Simulation summary

With r2SCAN+rVV10, we obtain for a loss peak (mostly the O-H stretch of hydrogen-bonded OH bonded to Si) in the infrared difference spectrum (after less before, reacting groups only, field normal to the surface, 20 cm-1 line width) of the step Y-O-H* + HfCl4 → Y-O-HfCl3* + HCl (earlier: YCp3 binds at O-H and loses Cp as CpH, then H2O replaces the grafted group's Cp with OH, releasing CpH (twice)) on alpha-cristobalite SiO2 (101) surface carrying 4.9 × 10¹⁴ single silanols/cm² (1.6 nm² cell) (remark: such values missed their lab check in r2SCAN+rVV10; one OH had gained or lost an atom beforehand, which the equation doesn't show; noisy force constants; the product may have lower forms) a harmonic wavenumber of 3673 cm-1.